compound & space group & case & functional & result \\
\hline
hexagonal chromium(II) sulfide & P6$_{3}$/mmc & +2.4% biaxial strain parallel to (0001), zero out-of-plane strain & r2SCAN meta-GGA & computed band-gap energy 0.0 eV \\
orthorhombic Sc$_{3}$AsSeS & Imm2 & (001) biaxial strain, ε = -0.5% & r2SCAN meta-GGA & volume 19 Å^3/atom \\
monoclinic tritin tetroxide & P2$_{1}$/c & -0.75% uniaxial deformation along [001] & B3LYP & computed smallest valence-to-conduction band gap at the same k-point 3.349 eV \\
rhombohedral Be$_{3}$Cd$_{4}$S$_{6}$Se & R3m & - & HSE06 hybrid DFT & computed smallest valence-to-conduction band gap at the same k-point 2.470 eV \\
A15 PtV$_{3}$ & Pm$\bar{3}$n & external pressure of 3 GPa & r2SCAN meta-GGA & mean density of states in a window of roughly ±0.2 eV centred on E$_{F}$ 1.358 states/eV per atom \\
Fe4Cd3Ge & P4/mmm & on the lattice of Fe4Al3Ge & AM05 & total magnetic moment per atom 0.6 μB/atom \\
tetragonal Ga$_{2}$Ca$_{3}$O$_{6}$ & I4/mmm & +2% axial strain along [100] at fixed cross-section & PET-OMat-S (machine-learned potential) & energy difference ΔE with respect to the unstrained lattice 2.625 meV per atom; uniaxial stress (+ tensile, − compressive) 3.254 GPa \\
Ga2Au2Sn & P3m1 & - & r2SCAN meta-GGA & theoretical density 10.18 g/cm³; mean nearest-neighbour (NN) spacing 2.675 Å; lattice parameter a 4.176 Å; unit-cell edge length c 7.043 Å; mean distance between the Ga site and its first-shell neighbors 2.769 Å \\
trigonal Zn$_{4}$S$_{2}$SeTe & P3m1 & -1% uniaxial deformation along [0001] & SevenNet-0+D3(BJ) (machine-learned potential) & volume 22 Å^3/atom \\
orthorhombic Cd$_{7}$Gd$_{3}$ & Cmmm & - & GGA-PBEsol & volume 23 Å^3/atom \\
hexagonal SnKAs & P6$_{3}$mc & fixed KSnSb cell & DFT-LDA & computed smallest valence-to-conduction band gap at the same k-point 0.524 eV \\
trigonal SnCd$_{2}$S$_{3}$ & P$\bar{3}$m1 & - & PET-MAD-S 1.6 (machine-learned potential) & elastic modulus C$_{44}$ 32.05 GPa; ν$_{VRH}$ 0.310; speed of sound (longitudinal, polycrystalline) 4.398 km/s; shear sound speed (polycrystalline) 2.309 km/s; Θ$_{D}$ (elastic) 276.1 K \\